DFT results

[PET-OMat-S (machine-learned potential)] GaAlN2 [P3m1], neutral Al self-interstitial (Al_i), 36-atom supercell, referenced to the pure elements: energy of formation = 6.5 eV
[PET-OMat-S (machine-learned potential)] ZrTiCSe [R3m], neutral Zr self-interstitial (Zr_i), 28-atom supercell, referenced to the pure elements: energy of formation = 5.7 eV
[rev-vdW-DF2] Mo4SSeTe6 [P3m1], neutral antisite S on the Mo sublattice (SMo) (site 4 of 4), 36-atom supercell, referenced to the pure elements: energy of formation = 4.1 eV
[DFT (PBE)] B20 CoSi [P213], neutral antisite Co on the Si sublattice (CoSi), 32-site supercell, μ_Si at the Si-rich limit: energy of formation = 3.2 eV
[PET-MAD-S 1.6 (machine-learned potential)] δ-MoN [P63mc], neutral N vacancy (site 2 of 2), 32-atom cell, Mo-rich: energy of formation = 1.1 eV
[PET-OMat-S+D3(BJ) (machine-learned potential)] MgCdZn2O4 [Pm], neutral Cd vacancy (VCd), 32-atom supercell, referenced to the pure elements: energy of formation = 4.7 eV
[MACE-MPA-0 (machine-learned potential)] Sc2Ge2Te5 [P-3m1], neutral Ge interstitial, 36-atom cell, from the pure elements (remark: doubtful: it includes the strain energy of another functional's geometry): energy of formation = 0.2 eV
[PET-OMAD-S (machine-learned potential)] GeS [R3m], neutral interstitial Cu atom (Cu_i), 32-site supercell, μ_S at the S-rich limit: energy of formation = 1.0 eV
[DFT (PBE)] AlGa3As4 [Pm-3m], neutral antisite As on the Al sublattice (AsAl), 32-atom supercell, referenced to the pure elements: energy of formation = 0.8 eV
[DFT (PBEsol)] SnSi4C5 [I-4], neutral C vacancy (VC) (next to 3 Si and 1 Sn), 30-atom supercell, referenced to the pure elements: energy of formation = 3.2 eV
[DFT (PBEsol)] KRbSn2O3 [R-3m], neutral O vacancy (VO), 28-atom supercell, referenced to the pure elements: energy of formation = 4.0 eV
[PET-OMat-S (machine-learned potential)] anti-NiAs-type RhB, neutral B vacancy (VB), 32-site supercell, μ_B at the B-rich limit: energy of formation = 0.9 eV
[vdW-DF-C09] WMoSSe3 [P3m1], neutral antisite S on the W sublattice (SW), 24-atom supercell, referenced to the pure elements (remark: doubtful: it includes the strain energy of another functional's geometry): energy of formation = 5.2 eV
[DFT (PBE)] Ru4GeSi3 [R3], neutral Ru vacancy (VRu) (next to 1 Ge, 6 Ru and 6 Si), 32-atom supercell, referenced to the pure elements (remark: doubtful: it includes the strain energy of another functional's geometry): energy of formation = 1.3 eV
[MACE-MPA-0 (machine-learned potential)] HfTa2C3 [P-3m1], neutral Ta vacancy (VTa), 24-atom supercell, referenced to the pure elements: energy of formation = 5.3 eV
[MACE-MPA-0 (machine-learned potential)] InAlN2 [I-42d], neutral antisite Al on the In sublattice (AlIn), 32-atom supercell, referenced to the pure elements: energy of formation = -2.6 eV
[DFT (r2SCAN)] WO3 [P4/nmm], neutral O vacancy (VO) (next to 2 W), 32-site supercell, μ_W at the W-rich limit: energy of formation = 1.0 eV
[PET-MAD-S 1.6+D3(BJ) (machine-learned potential)] In6AlAs7 [P1], neutral As vacancy (VAs) (site 5 of 7), 28-atom supercell, referenced to the pure elements: energy of formation = 2.6 eV
[DFT (r2SCAN)] monoclinic Y2O3, neutral O vacancy (VO) (site 3 of 5), 30-site supercell, μ_O at the O-rich limit (remark: doubtful: it includes the strain energy of another functional's geometry): energy of formation = 6.9 eV
[PET-OMAD-S (machine-learned potential)] Ge6Si5C [P3m1], neutral antisite Ge on the Si sublattice (GeSi) (site 5 of 5), 36-atom supercell, referenced to the pure elements: energy of formation = 0.0 eV
[DFT (PBEsol)] TiVO3 [R3c], neutral O self-interstitial (O_i), 40-atom supercell, referenced to the pure elements (remark: not the ground state; doubtful): energy of formation = -0.6 eV
[DFT (PBEsol)] Si4CGe3 [Amm2], neutral Ge vacancy (site 2 of 2), 32-atom cell, from the pure elements (remark: doubtful): energy of formation = 0.5 eV
[PET-OMat-S+D3(BJ) (machine-learned potential)] LiSrTiH6 [F-43m], neutral Li vacancy (VLi), 36-atom supercell, referenced to the pure elements: energy of formation = 2.5 eV
[DFT (PBEsol)] Li2ZrN2 [P-3m1], neutral Zr vacancy, 45-atom cell, from the pure elements (remark: doubtful: it includes the strain energy of another functional's geometry): energy of formation = 11.4 eV